First-principles data

We ran r2SCAN+rVV10 on an N atom (in C5H9N2, which has no bond to the surface; bonded to 3 C; one of 2 alike) of reacted 1,3-dimethylimidazol-2-ylidene (turned into C5H9N2 (with H from the slab, with no bond to the surface)) on low-cristobalite SiO₂ (101) facet terminated by single silanols at 4.9/nm² (surface coverage 0.61 nm⁻²) (remark: other products may be lower) and found that its smallest bond length d(N–C) is 1.33 Å, its largest bonded N–C distance is 1.46 Å and its height above the topmost non-hydrogen atom of the adsorbate-free surface is 1.4 Å.